Computed values

| Formula | Symmetry | System | Method | Remark | S at carrier concentration 1e+18 cm⁻³ and T = 900 K [μV K⁻¹] | S at carrier concentration 1e+19 cm⁻³ and T = 900 K [μV K⁻¹] | S at carrier concentration 1e+20 cm⁻³ and T = 900 K [μV K⁻¹] | S at carrier concentration 1e+21 cm⁻³ and T = 900 K [μV K⁻¹] |
|---|---|---|---|---|---|---|---|---|
| half-Heusler TaRuSb | - | conduction electrons | HSE06 + SOC | - | -608 | -414 | -228 | -112 |
| Li₃YBi₂ intermetallic | P3̄m1 | conduction electrons | HSE06 + SOC | - | -24 | -26 | -44 | -90 |
| barium platinum oxide BaPtO₂ | Cmcm | free holes | r2SCAN + SOC | The undoped crystal's own electrons and holes change the coefficient by 10 μV/K or more up to 10¹⁸ per cm³ at 900 K, and the second set's often at heavier doping and lower temperature too. Those values hang on the gap, and on giving electrons and holes the same relaxation time. r2SCAN usually makes a gap too narrow. HSE06 gives these bands a gap of 1.85 eV | 553 | 561 | 365 | 159 |
| KV₃O₈ (potassium trivanadate) | P2₁/m | conduction electrons | HSE06 + SOC | - | -737 | -539 | -340 | -142 |